DD-PBE0 on HSE06 geometries predicts that Ca on Al's site in wurtzite AlN (P63mc) (charge 0, spin 1/2, about Cs symmetry, nucleus: Al with 4 N at 1.86 to 1.94 Å, 1.94 Å from the atom with the most spin) has an aluminum-27 nuclear quadrupole coupling eQV_zz/h of 9.20 MHz and a local spin population from Voronoi analysis of -0.001 electrons.

r2SCAN on HSE06 geometries gives Hf on the Al site paired with C on the O site (Hf_Al–C_O) in alpha-Al2O3 (R-3c) (charge 0, spin 1/2, about C1 symmetry, nucleus: Al with 5 O at 1.87 to 2.06 Å and 1 C at 1.91 Å, 1.91 Å from the atom with the most spin) an aluminum-27 nuclear quadrupole coupling eQV_zz/h of -13.3 MHz and a local spin population from Voronoi analysis of 0.002 electrons.